First-principles data

| Formula | Method | Remark | Result |
|---|---|---|---|
| the reaction CCHCH2CCCH2CH2CO* → CCHCHCCCH2CH2CO* + H* on Ru(0001) | r2SCAN+rVV10//rev-vdW-DF2 | the same calculation in rev-vdW-DF2 missed its lab check | activation barrier from the adsorbed reactant 0.51 eV |
| ion-pair production in the gas phase (e + ZnClBr → ZnBr⁺ + Cl⁻ + e) | ωB97M-V//ωB97X-D3(BJ) | not checked against measurements | thermochemical threshold energy at 0 K 9.43 eV |